DFT-HSE06 gives P21/c Hf₀.₅Zr₀.₅O₂ with 3.12% of the cations replaced by Co, charge-balanced by O vacancies at 1.56% site concentration (stress-free, one quasi-random Zr16Hf15CoO63 cell) (remark: not checked against measurements) an average high-frequency dielectric constant ε_∞ of 4.36.